compound; symmetry; case; method; remark; result
VWCN; Pmn21; on the lattice of NbWCN; DFT-PBEsol; doubtful; "electron-phonon coupling constant λ 0.091; electron MFP at 300 K 20.14 nm"
Cd1 Mg2 Te4 Zn1; P-42m; -; DFT-PBEsol; -; heat of formation -0.59 eV/atom
Cu4 Nb1 Rh1; F-43m; external pressure of 3 GPa; DFT (LDA); -; atomic volume 12.0 Å³/atom
Ba2 Bi1 Nb1 O6; C2/m; [001] axis strained by +1.6%, remaining dimensions unchanged; DFT-PBEsol; -; static relative permittivity 299.7